Cu2SeTe in Pmm2, sheet, 3 layers by PBE+D3(BJ) (remark: doubtful) => work function φ 5.14 eV
WMoGeSi3 in #38 by DFT-LDA => DOS within ~0.4 eV of EF 0.165 states/eV per atom
AuSn4 in #15 by GGA-PBEsol => unit cell dimension a 6.490 angstrom, b 11.76 angstrom, length of lattice vector c 6.523 angstrom
BaPd2As2 in P4/mmm, neutral H interstitial, 30-atom cell by GGA-PBE => DOS within ~0.4 eV of EF 0.368 states/eV per atom
BiSbTe3, Vac_Te^{0} (next to 2 Bi and 1 Sb) in a sheet, 20 atoms per supercell by GGA-PBEsol (remark: doubtful) => ionization potential (IP) 4.71 eV
NaGeSiN3 in #8 by GGA-PBE => enthalpy of formation -0.61 eV/atom
wurtzite CdTe, (10-10) face, thickness t = 11.9 Å by r²SCAN => ionization potential (IP) 5.54 eV; vs expt.: CdTe (F-43m): ionisation energy 5.78 eV
TiGe2O6 in C2/c by revTPSS => enthalpy of formation -2.10 eV/atom